[DD-PBE0 on HSE06 geometries] 4H-SiC (P63mc), N on C's site next to Ti on Si's site, 4H polytype, charge 0, spin 1/2, on the hexagonal site of C and the quasi-cubic site of Si, about Cs symmetry, nucleus: Si with 1 N at 1.83 Å and 3 C at 1.86 to 1.89 Å, 3.0 Å from the atom with the most spin (remark: the isotropic part lacks core polarization): isotropic ²⁹Si hyperfine coupling a = -25.4 MHz, axial ²⁹Si hyperfine coupling b (A∥ = a + 2b) = -0.41 MHz
[HSE06] Si, V_Si-Bi_Si, charge +1, spin 1, about Cs symmetry, nucleus: Si with 4 Si at 2.36 Å, 5.92 Å from the atom with the most spin, mean of 2 alike (remark: the ground state is unsure; the isotropic part lacks core polarization): isotropic ²⁹Si hyperfine coupling a = -4.61 MHz, axial ²⁹Si hyperfine coupling b (A∥ = a + 2b) = -1.11 MHz
[r2SCAN on HSE06 geometries] beta-Si3N4 (P63/m), vanadium (V, which isn't a vacancy) on Si's site, charge -2, spin 3/2, about Cs symmetry, nucleus: Si with 4 N at 1.65 to 1.77 Å, 3.0 Å from the atom with the most spin, mean of 2 alike (remark: the isotropic part lacks core polarization): isotropic ²⁹Si hyperfine coupling a = -11.8 MHz, axial ²⁹Si hyperfine coupling b (A∥ = a + 2b) = -0.75 MHz
[HSE06] α-quartz SiO2, Tc_Si defect, charge 0, spin 1/2, about C2 symmetry, nucleus: Si with 4 O at 1.60 to 1.62 Å, 3.16 Å from the atom with the most spin, mean of 2 alike (remark: the ground state is unsure; the isotropic part lacks core polarization): isotropic ²⁹Si hyperfine coupling a = -1.04 MHz, axial ²⁹Si hyperfine coupling b (A∥ = a + 2b) = -0.71 MHz